First-principles data

* Pb4SSe2Te in C2/m, (001) surface, 21.3 Å film: PET-MAD-S 1.6 (machine-learned potential) surface formation energy 0.41 J/m2
* KGeF3(010) slab in P21/m, 11.2 Å film: SOGGA (remark: doubtful: it includes the strain energy of another functional's geometry) surface formation energy 0.19 J/m2
* RbAlO2 in I-42d, (110) surface, 15.8 Å film: HSE06 hybrid DFT surface formation energy 1.17 J/m2
* WZnAl2(100) slab in I-4m2, 9.2 Å film: DFT (PBEsol) surface formation energy 2.43 J/m2